First-principles data

crystal, space group, case, functional, remark, result
BaLaAgSeS2, Cmcm, holes, HSE06+SOC, -, Seebeck coefficient at 900 K (doping 1e+18 per cm³) 694 μV/K; Seebeck coefficient at 900 K (doping 1e+19 per cm³) 496 μV/K; Seebeck coefficient at 900 K (doping 1e+20 per cm³) 304 μV/K; Seebeck coefficient at 900 K (doping 1e+21 per cm³) 135 μV/K
Ru2Si3, Pbcn, holes, HSE06+SOC, -, Seebeck coefficient at 900 K (doping 1e+18 per cm³) 485 μV/K; Seebeck coefficient at 900 K (doping 1e+19 per cm³) 294 μV/K; Seebeck coefficient at 900 K (doping 1e+20 per cm³) 124 μV/K
Ag2HgSiSe3S, Cm, electrons, r²SCAN+SOC, "The undoped crystal's own electrons and holes change the coefficient by 10 μV/K or more up to 10¹⁸ per cm³ at 900 K, and the second set's often at heavier doping and lower temperature too. Those values hang on the gap, and on giving electrons and holes the same relaxation time. r2SCAN usually makes a gap too narrow. HSE06 gives these bands a gap of 1.21 eV", Seebeck coefficient at 900 K (doping 1e+18 per cm³) -335 μV/K; Seebeck coefficient at 900 K (doping 1e+19 per cm³) -262 μV/K; Seebeck coefficient at 900 K (doping 1e+20 per cm³) -138 μV/K
Ba2YInTe5, Cmc21, valence-band holes, r²SCAN+SOC, "The undoped crystal's own electrons and holes change the coefficient by 10 μV/K or more up to 10¹⁸ per cm³ at 900 K, and the second set's often at heavier doping and lower temperature too. Those values hang on the gap, and on giving electrons and holes the same relaxation time. r2SCAN usually makes a gap too narrow. HSE06 gives these bands a gap of 1.14 eV", Seebeck coefficient at 900 K (doping 1e+18 per cm³) 414 μV/K; Seebeck coefficient at 900 K (doping 1e+19 per cm³) 423 μV/K; Seebeck coefficient at 900 K (doping 1e+20 per cm³) 236 μV/K; Seebeck coefficient at 900 K (doping 1e+21 per cm³) 76 μV/K
rocksalt yttrium mononitride, -, valence-band holes, r²SCAN+SOC, "The undoped crystal's own electrons and holes change the coefficient by 10 μV/K or more up to 10¹⁸ per cm³ at 600 K and up to 10¹⁹ at 900 K, and the second set's often at heavier doping and lower temperature too. Those values, of which some even have their sign reversed, hang on the gap, and on giving electrons and holes the same relaxation time. r2SCAN usually makes a gap too narrow. HSE06 gives these bands a gap of 1.07 eV", Seebeck coefficient at 900 K (doping 1e+18 per cm³) -99 μV/K; Seebeck coefficient at 900 K (doping 1e+19 per cm³) 319 μV/K; Seebeck coefficient at 900 K (doping 1e+20 per cm³) 301 μV/K; Seebeck coefficient at 900 K (doping 1e+21 per cm³) 150 μV/K
La3NbO7, Pnma, holes, r²SCAN+SOC, -, Seebeck coefficient at 900 K (doping 1e+18 per cm³) 765 μV/K; Seebeck coefficient at 900 K (doping 1e+19 per cm³) 566 μV/K; Seebeck coefficient at 900 K (doping 1e+20 per cm³) 368 μV/K; Seebeck coefficient at 900 K (doping 1e+21 per cm³) 172 μV/K
lead palladium oxide (PbPdO2), Imma, valence-band holes, HSE06+SOC, -, Seebeck coefficient at 900 K (doping 1e+18 per cm³) 487 μV/K; Seebeck coefficient at 900 K (doping 1e+19 per cm³) 328 μV/K; Seebeck coefficient at 900 K (doping 1e+20 per cm³) 152 μV/K
Sr6YSc(BO3)6, R-3, negative charge carriers (e⁻), r²SCAN+SOC, "The electrons are so heavy that they may hop rather than move in bands, which the calculation assumes", Seebeck coefficient at 900 K (doping 1e+18 per cm³) -798 μV/K; Seebeck coefficient at 900 K (doping 1e+19 per cm³) -600 μV/K; Seebeck coefficient at 900 K (doping 1e+20 per cm³) -401 μV/K; Seebeck coefficient at 900 K (doping 1e+21 per cm³) -199 μV/K
disodium calcium diphosphate (Na2CaP2O7), P-1, negative charge carriers (e⁻), HSE06+SOC, -, Seebeck coefficient at 900 K (doping 1e+18 per cm³) -555 μV/K; Seebeck coefficient at 900 K (doping 1e+19 per cm³) -358 μV/K; Seebeck coefficient at 900 K (doping 1e+20 per cm³) -173 μV/K
CuMg14AlO16, P4/mmm, valence-band holes, HSE06+SOC, -, Seebeck coefficient at 900 K (doping 1e+18 per cm³) 734 μV/K; Seebeck coefficient at 900 K (doping 1e+19 per cm³) 535 μV/K; Seebeck coefficient at 900 K (doping 1e+20 per cm³) 335 μV/K; Seebeck coefficient at 900 K (doping 1e+21 per cm³) 125 μV/K
ZnSb2, P21/c, negative charge carriers (e⁻), HSE06+SOC, -, Seebeck coefficient at 900 K (doping 1e+18 per cm³) -416 μV/K; Seebeck coefficient at 900 K (doping 1e+19 per cm³) -428 μV/K; Seebeck coefficient at 900 K (doping 1e+20 per cm³) -244 μV/K; Seebeck coefficient at 900 K (doping 1e+21 per cm³) -78 μV/K
CaTiWO6, P-31c, negative charge carriers (e⁻), HSE06+SOC, "The electrons are so heavy that they may hop rather than move in bands, which the calculation assumes", Seebeck coefficient at 900 K (doping 1e+18 per cm³) -909 μV/K; Seebeck coefficient at 900 K (doping 1e+19 per cm³) -710 μV/K; Seebeck coefficient at 900 K (doping 1e+20 per cm³) -512 μV/K; Seebeck coefficient at 900 K (doping 1e+21 per cm³) -313 μV/K
LiNbWO6, P-421m, electrons, HSE06+SOC, -, Seebeck coefficient at 900 K (doping 1e+18 per cm³) -841 μV/K; Seebeck coefficient at 900 K (doping 1e+19 per cm³) -642 μV/K; Seebeck coefficient at 900 K (doping 1e+20 per cm³) -444 μV/K; Seebeck coefficient at 900 K (doping 1e+21 per cm³) -246 μV/K
SrTa2O6, P-31m, holes, r²SCAN+SOC, -, Seebeck coefficient at 900 K (doping 1e+18 per cm³) 856 μV/K; Seebeck coefficient at 900 K (doping 1e+19 per cm³) 658 μV/K; Seebeck coefficient at 900 K (doping 1e+20 per cm³) 459 μV/K; Seebeck coefficient at 900 K (doping 1e+21 per cm³) 262 μV/K
Y4Al4O11, Pm, valence-band holes, HSE06+SOC, -, Seebeck coefficient at 900 K (doping 1e+18 per cm³) 662 μV/K; Seebeck coefficient at 900 K (doping 1e+19 per cm³) 464 μV/K; Seebeck coefficient at 900 K (doping 1e+20 per cm³) 269 μV/K; Seebeck coefficient at 900 K (doping 1e+21 per cm³) 92 μV/K
KBa4Sb3O, I4/mcm, negative charge carriers (e⁻), r²SCAN+SOC, "The undoped crystal's own electrons and holes change the coefficient by 10 μV/K or more up to 10¹⁸ per cm³ at 900 K, and the second set's often at heavier doping and lower temperature too. Those values hang on the gap, and on giving electrons and holes the same relaxation time. r2SCAN usually makes a gap too narrow. HSE06 gives these bands a gap of 1.59 eV", Seebeck coefficient at 900 K (doping 1e+18 per cm³) -717 μV/K; Seebeck coefficient at 900 K (doping 1e+19 per cm³) -556 μV/K; Seebeck coefficient at 900 K (doping 1e+20 per cm³) -358 μV/K; Seebeck coefficient at 900 K (doping 1e+21 per cm³) -150 μV/K
AuAsTeO6, P-31c, valence-band holes, r²SCAN+SOC, "The undoped crystal's own electrons and holes change the coefficient by 10 μV/K or more up to 10²¹ per cm³ at 300 K, up to 10²¹ at 600 K and up to 10²¹ at 900 K, and the second set's often at heavier doping and lower temperature too. Those values, of which some even have their sign reversed, hang on the overlap, and on giving electrons and holes the same relaxation time. r2SCAN can close a real gap", Seebeck coefficient at 900 K (doping 1e+18 per cm³) -5 μV/K; Seebeck coefficient at 900 K (doping 1e+19 per cm³) -5 μV/K; Seebeck coefficient at 900 K (doping 1e+20 per cm³) 0 μV/K; Seebeck coefficient at 900 K (doping 1e+21 per cm³) 35 μV/K
Er2O2(CN2), P-3m1, negative charge carriers (e⁻), hybrid DFT (HSE06), -, Seebeck coefficient at 900 K (doping 1e+18 per cm³) -602 μV/K; Seebeck coefficient at 900 K (doping 1e+19 per cm³) -404 μV/K; Seebeck coefficient at 900 K (doping 1e+20 per cm³) -216 μV/K; Seebeck coefficient at 900 K (doping 1e+21 per cm³) -82 μV/K
SnGe2O6, C2/c, negative charge carriers (e⁻), HSE06+SOC, -, Seebeck coefficient at 900 K (doping 1e+18 per cm³) -502 μV/K; Seebeck coefficient at 900 K (doping 1e+19 per cm³) -306 μV/K; Seebeck coefficient at 900 K (doping 1e+20 per cm³) -131 μV/K
Ba6Ge2NF, P21/c, negative charge carriers (e⁻), HSE06+SOC, -, Seebeck coefficient at 900 K (doping 1e+18 per cm³) -248 μV/K; Seebeck coefficient at 900 K (doping 1e+19 per cm³) -392 μV/K; Seebeck coefficient at 900 K (doping 1e+20 per cm³) -226 μV/K; Seebeck coefficient at 900 K (doping 1e+21 per cm³) -100 μV/K
Ca4N2S, Cmcm, valence-band holes, HSE06+SOC, -, Seebeck coefficient at 900 K (doping 1e+18 per cm³) 742 μV/K; Seebeck coefficient at 900 K (doping 1e+19 per cm³) 544 μV/K; Seebeck coefficient at 900 K (doping 1e+20 per cm³) 347 μV/K; Seebeck coefficient at 900 K (doping 1e+21 per cm³) 160 μV/K
MoCr2Si6, C222, valence-band holes, HSE06+SOC, -, Seebeck coefficient at 900 K (doping 1e+18 per cm³) 614 μV/K; Seebeck coefficient at 900 K (doping 1e+19 per cm³) 519 μV/K; Seebeck coefficient at 900 K (doping 1e+20 per cm³) 326 μV/K; Seebeck coefficient at 900 K (doping 1e+21 per cm³) 162 μV/K
Ga2SnTe, I-42d, valence-band holes, r²SCAN+SOC, "The undoped crystal's own electrons and holes change the coefficient by 10 μV/K or more up to 10¹⁹ per cm³ at 600 K and up to 10¹⁹ at 900 K, and the second set's often at heavier doping and lower temperature too. Those values, of which some even have their sign reversed, hang on the gap, and on giving electrons and holes the same relaxation time. r2SCAN usually makes a gap too narrow. HSE06 gives these bands a gap of 0.56 eV", Seebeck coefficient at 900 K (doping 1e+18 per cm³) -136 μV/K; Seebeck coefficient at 900 K (doping 1e+19 per cm³) 195 μV/K; Seebeck coefficient at 900 K (doping 1e+20 per cm³) 211 μV/K; Seebeck coefficient at 900 K (doping 1e+21 per cm³) 93 μV/K
SrZnF4, I41/a, negative charge carriers (e⁻), HSE06+SOC, -, Seebeck coefficient at 900 K (doping 1e+18 per cm³) -560 μV/K; Seebeck coefficient at 900 K (doping 1e+19 per cm³) -363 μV/K; Seebeck coefficient at 900 K (doping 1e+20 per cm³) -177 μV/K
Mg3Se2S, Immm, valence-band holes, HSE06+SOC, -, Seebeck coefficient at 900 K (doping 1e+18 per cm³) 720 μV/K; Seebeck coefficient at 900 K (doping 1e+19 per cm³) 522 μV/K; Seebeck coefficient at 900 K (doping 1e+20 per cm³) 326 μV/K; Seebeck coefficient at 900 K (doping 1e+21 per cm³) 151 μV/K
K3PdH5, P4/mbm, electrons, HSE06+SOC, -, Seebeck coefficient at 900 K (doping 1e+18 per cm³) -744 μV/K; Seebeck coefficient at 900 K (doping 1e+19 per cm³) -546 μV/K; Seebeck coefficient at 900 K (doping 1e+20 per cm³) -351 μV/K; Seebeck coefficient at 900 K (doping 1e+21 per cm³) -169 μV/K
Hg2CdS3, Cmc21, valence-band holes, r²SCAN+SOC, "The undoped crystal's own electrons and holes change the coefficient by 10 μV/K or more up to 10¹⁸ per cm³ at 600 K and up to 10¹⁹ at 900 K, and the second set's often at heavier doping and lower temperature too. Those values, of which some even have their sign reversed, hang on the gap, and on giving electrons and holes the same relaxation time. r2SCAN usually makes a gap too narrow. HSE06 gives these bands a gap of 1.02 eV", Seebeck coefficient at 900 K (doping 1e+18 per cm³) -162 μV/K; Seebeck coefficient at 900 K (doping 1e+19 per cm³) 292 μV/K; Seebeck coefficient at 900 K (doping 1e+20 per cm³) 317 μV/K; Seebeck coefficient at 900 K (doping 1e+21 per cm³) 143 μV/K
BaZnOTe, P63mc, valence-band holes, r²SCAN+SOC, -, Seebeck coefficient at 900 K (doping 1e+18 per cm³) 561 μV/K; Seebeck coefficient at 900 K (doping 1e+19 per cm³) 365 μV/K; Seebeck coefficient at 900 K (doping 1e+20 per cm³) 186 μV/K; Seebeck coefficient at 900 K (doping 1e+21 per cm³) 78 μV/K
potassium closo-dodecaborate (K2B12H12), Fm-3, valence-band holes, r²SCAN+SOC, "The holes are so heavy that they may hop rather than move in bands, which the calculation assumes", Seebeck coefficient at 900 K (doping 1e+18 per cm³) 960 μV/K; Seebeck coefficient at 900 K (doping 1e+19 per cm³) 762 μV/K; Seebeck coefficient at 900 K (doping 1e+20 per cm³) 563 μV/K; Seebeck coefficient at 900 K (doping 1e+21 per cm³) 366 μV/K
AgBiZnO4, Imma, valence-band holes, r²SCAN+SOC, "The undoped crystal's own electrons and holes change the coefficient by 10 μV/K or more up to 10²¹ per cm³ at 300 K, up to 10²¹ at 600 K and up to 10²¹ at 900 K, and the second set's often at heavier doping and lower temperature too. Those values, of which some even have their sign reversed, hang on the overlap, and on giving electrons and holes the same relaxation time. r2SCAN can close a real gap. HSE06 gives these bands a gap of 0.37 eV; The holes are so heavy that they may hop rather than move in bands, which the calculation assumes", Seebeck coefficient at 900 K (doping 1e+18 per cm³) -69 μV/K; Seebeck coefficient at 900 K (doping 1e+19 per cm³) -69 μV/K; Seebeck coefficient at 900 K (doping 1e+20 per cm³) -67 μV/K; Seebeck coefficient at 900 K (doping 1e+21 per cm³) -32 μV/K
C6H8AgIN2, P-1, negative charge carriers (e⁻), r²SCAN+SOC, -, Seebeck coefficient at 900 K (doping 1e+18 per cm³) -728 μV/K; Seebeck coefficient at 900 K (doping 1e+19 per cm³) -530 μV/K; Seebeck coefficient at 900 K (doping 1e+20 per cm³) -331 μV/K; Seebeck coefficient at 900 K (doping 1e+21 per cm³) -135 μV/K
Ba6Sc2W3O18, R-3m, valence-band holes, HSE06+SOC, -, Seebeck coefficient at 900 K (doping 1e+18 per cm³) 862 μV/K; Seebeck coefficient at 900 K (doping 1e+19 per cm³) 664 μV/K; Seebeck coefficient at 900 K (doping 1e+20 per cm³) 466 μV/K; Seebeck coefficient at 900 K (doping 1e+21 per cm³) 266 μV/K